First-principles data

| crystal | case | functional | remark | result |
|---|---|---|---|---|
| amorphous Al2SiO5 | reaction Si-O + HCl → Si-Cl + H-O of one molecule with one Si-O bond, at one 1.59 Å bond picked as typical, with the attacked Si bonded to 4 O, and the leaving O to 1 Si and 1 Al at an angle of 143° to the bond, in the product | r2SCAN+rVV10 | a learned potential made the glass; the molecule splits at another bond first | Bader charge of the attacked Si 3.19 e; Bader charge of the leaving O -1.42 e; Bader charge of the molecule's Cl -0.74 e; Bader charge of the transferred H 0.61 e |
| hydrogenated amorphous silicon carbide (a-SiC:H, 42 at.% H, Si40C44H60 cell) | reaction Si-H + HBr → Si-Br + H2 of one molecule with one Si-H bond, at one 1.48 Å bond picked as typical, with the attacked Si bonded to 1 H, 1 C and 2 Si, and the leaving H to 1 Si, at the transition state | r2SCAN+rVV10 | the glass is a bond-switching model; the highest of 2 saddles; a higher saddle may lie on the way | Bader charge of the attacked Si 0.56 e; Bader charge of the leaving H 0.05 e; Bader charge of the molecule's Br -0.57 e; Bader charge of the transferred H -0.09 e |
| organosilicate glass (SiCOH) with CH3/Si = 1/3 (Si30C10O55H30 model) | reaction Si-CH3 + H2S → Si-SH + CH4 of one molecule with one Si-CH3 bond, at one 1.84 Å bond picked as typical, with the attacked Si bonded to 3 O and 1 C, and the leaving C to 3 H and 1 Si at angles of 110°, 111° and 111° to the bond, in the product | r2SCAN+rVV10 | the glass is a bond-switching model | Bader charge of the attacked Si 3.14 e; Bader charge of the molecule's S -0.68 e |
| a-Si2N2O | reaction Si-O + H2S → Si-SH + H-O of one molecule with one Si-O bond, at one 1.64 Å bond picked as typical, with the attacked Si bonded to 1 O and 3 N, and the leaving O to 2 Si at an angle of 114° to the bond, with the molecule beside it, before it reacts | r2SCAN+rVV10 | a learned potential made the glass; other bonds change too | Bader charge of the attacked Si 3.15 e; Bader charge of the leaving O -1.64 e; Bader charge of the molecule's S -0.01 e; Bader charge of the transferred H 0.04 e |
| Si-rich hydrogenated amorphous silicon nitride (a-SiN:H, 13 at.% H, Si52N56H16 supercell) | reaction Si-Si + HCl → Si-Cl + H-Si of one molecule with one Si-Si bond, at one 2.44 Å bond picked as typical, with the attacked Si bonded to 3 N and 1 Si, and the leaving Si to 3 N and 1 Si at angles of 90°, 114° and 119° to the bond, at the transition state | r2SCAN+rVV10 | the glass is a bond-switching model | Bader charge of the attacked Si 2.36 e; Bader charge of the leaving Si 2.28 e; Bader charge of the molecule's Cl -0.41 e; Bader charge of the transferred H 0.23 e |
| borophosphosilicate glass with a 3:2:14 molar ratio of boron to phosphorus to silicon (model composition Si28B6P4O75) | reaction Si-O + H2S → Si-SH + H-O of one molecule with one Si-O bond, at one 1.62 Å bond picked as typical, with the attacked Si bonded to 4 O, and the leaving O to 2 Si at an angle of 136° to the bond, before the molecule comes | r2SCAN+rVV10 | the glass is a bond-switching model | Bader charge of the attacked Si 3.26 e; Bader charge of the leaving O -1.63 e |
| amorphous Si44O66 cell representing SiOₓ at x = 1.5 | reaction Si-Si + HCl → Si-Cl + H-Si of one molecule with one Si-Si bond, at one 2.37 Å bond picked as typical, with the attacked Si bonded to 3 O and 1 Si, and the leaving Si to 2 O and 2 Si at angles of 99°, 109° and 117° to the bond, before the molecule comes | r2SCAN+rVV10 | the glass is a bond-switching model | Bader charge of the attacked Si 2.30 e; Bader charge of the leaving Si 1.96 e |
| CH2-bridged OSG (SiCOH) with CH2 at 25% of the bridging sites (modeled as Si32C16O48H32) | reaction Si-O + CH3OH → Si-OCH3 + H-O of one molecule with one Si-O bond, at one 1.62 Å bond picked as typical, with the attacked Si bonded to 3 O and 1 C, and the leaving O to 2 Si at an angle of 143° to the bond, at the transition state | r2SCAN+rVV10 | the glass is a bond-switching model; a higher saddle may lie on the way | Bader charge of the attacked Si 3.16 e; Bader charge of the leaving O -1.50 e; Bader charge of the molecule's O -1.37 e; Bader charge of the transferred H 0.66 e |
| amorphous SiOC (9 at.% C, no H, modeled as Si42C10O64) | reaction Si-O + H2S → Si-SH + H-O of one molecule with one Si-O bond, at one 1.68 Å bond picked for a low transition state, with the attacked Si bonded to 3 O and 1 C, and the leaving O to 2 Si at an angle of 125° to the bond, at the transition state | r2SCAN+rVV10 | the glass is a bond-switching model | Bader charge of the attacked Si 2.99 e; Bader charge of the leaving O -1.52 e; Bader charge of the molecule's S -0.37 e; Bader charge of the transferred H 0.41 e |
| amorphous Si40O70 cell representing SiOₓ at x = 1.75 | reaction Si-O + HCl → Si-Cl + H-O of one molecule with one Si-O bond, at one 1.63 Å bond picked as typical, with the attacked Si bonded to 4 O, and the leaving O to 2 Si at an angle of 137° to the bond, before the molecule comes | r2SCAN+rVV10 | the glass is a bond-switching model | Bader charge of the attacked Si 3.26 e; Bader charge of the leaving O -1.63 e |
| porous low-k organosilicate glass (SiCOH) with two methyl groups per three Si atoms (simulated as Si27C18O45H54) | reaction Si-CH3 + CH3OH → Si-OCH3 + CH4 of one molecule with one Si-CH3 bond, at one 1.84 Å bond picked as typical, with the attacked Si bonded to 3 O and 1 C, and the leaving C to 3 H and 1 Si at angles of 111°, 111° and 111° to the bond, with the molecule beside it, before it reacts | r2SCAN+rVV10 | the glass is a bond-switching model | Bader charge of the attacked Si 3.16 e; Bader charge of the leaving C -0.75 e; Bader charge of the molecule's O -1.17 e; Bader charge of the transferred H 0.61 e |
| a-La2Si2O7 | reaction Si-O + HCl → Si-Cl + H-O of one molecule with one Si-O bond, at one 1.69 Å bond picked as typical, with the attacked Si bonded to 4 O, and the leaving O to 2 Si and 1 La at angles of 90° and 135° to the bond, in the product | r2SCAN+rVV10 | a learned potential made the glass; other bonds change too | Bader charge of the attacked Si 3.14 e; Bader charge of the leaving O -1.48 e; Bader charge of the molecule's Cl -0.77 e; Bader charge of the transferred H 0.63 e |
| organosilicate glass (SiCOH) with one methyl group to each Si (modelled as Si22C22O33H66) | reaction Si-CH3 + HBr → Si-Br + CH4 of one molecule with one Si-CH3 bond, at one 1.84 Å bond picked as typical, with the attacked Si bonded to 3 O and 1 C, and the leaving C to 3 H and 1 Si at angles of 109°, 112° and 112° to the bond, in the product | r2SCAN+rVV10 | the glass is a bond-switching model | Bader charge of the attacked Si 3.15 e; Bader charge of the molecule's Br -0.71 e |
| a-Hf2Si2O5N2 | reaction Si-O + HBr → Si-Br + H-O of one molecule with one Si-O bond, at one 1.68 Å bond picked as typical, with the attacked Si bonded to 2 O and 2 N, and the leaving O to 1 Si and 2 Hf at angles of 92° and 127° to the bond, before the molecule comes | r2SCAN+rVV10 | a learned potential made the glass | Bader charge of the attacked Si 3.15 e; Bader charge of the leaving O -1.49 e |